Simulation summary

With HSE06+D3(BJ), we obtain for a two-dimensional (2D) nanosheet of Sn3GeSSe7 (both in-plane lattice constants changed by +1%) (remark: doubtful) an electron affinity of 5.3 eV.